Simulation summary

| Formula | Case | Theory | Remark | Oxygen-17 quadrupolar coupling C_Q [MHz] | Quadrupole asymmetry parameter η |
|---|---|---|---|---|---|
| melt-quenched amorphous InGaZnO4 (quench rate 3 K/ps) | O atom (bonded to 3 In and 1 Ga; 2.95 Å from the defect) at an O vacancy (charge 0; the missing O was bonded to 2 In and 1 Zn; nearest metals Zn at 1.6 Å, In at 1.9 Å, In at 1.9 Å, Ga at 3.3 Å and Zn at 3.6 Å) | DFT (r2SCAN) | such values missed their lab check; a learned potential made the glass | 1.66 | 0.82 |